Simulation summary

rev-vdW-DF2//r2SCAN+rVV10 gives MoCl5 adsorbed on a full inhibitor layer of butyl(dimethylamino)dimethylsilane (bound by SiMe2(nBu)(NMe2) → SiC8H20N* + ½ H2; 2.0 per nm²), less one molecule per cell, on W(110) (clean surface) (1.48 nm² cell) (remark: not checked against measurements; its electronic state is in doubt) a molecular adsorption energy (negative if bound) of -6.20 eV.
optB88-vdW//r2SCAN+rVV10 gives MoOF4 adsorbed on a full inhibitor layer of acetic acid (bound by AcOH + NH2* → C2H3O2* + NH3; 4.3 per nm²), less one molecule per cell, on NH$_2$/NH-terminated amorphous Si$_3$N$_4$ (4.3 NH$_2$/nm², 4.3 NH/nm²) (1.16 nm² cell) (remark: not checked against measurements; one patch of a glass that a learned potential made; the slab has a lower form) a molecular adsorption energy (negative if bound) of -1.25 eV.
r2SCAN+rVV10 predicts that dichlorobis(cyclopentadienyl)hafnium adsorbed on a full inhibitor layer of acetic acid (bound by AcOH + OH* → C2H3O2* + H2O; 3.4 per nm²), less one molecule per cell, on amorphous SiO2 with 4.1 OH per nm² (1.45 nm² cell) (remark: not checked against measurements; one patch of a glass that a learned potential made; the slab has a lower form) has a molecular adsorption energy (negative if bound) of -0.95 eV.
optB88-vdW//r2SCAN+rVV10 predicts that tetrakis(tert-butoxo)hafnium adsorbed on a full inhibitor layer of aniline (bound by aniline → C6H6N* + ½ H2; 1.9 per nm²) on bare Ru(0001) (1.57 nm² cell) (remark: not checked against measurements) has a molecular adsorption energy (negative if bound) of -1.45 eV.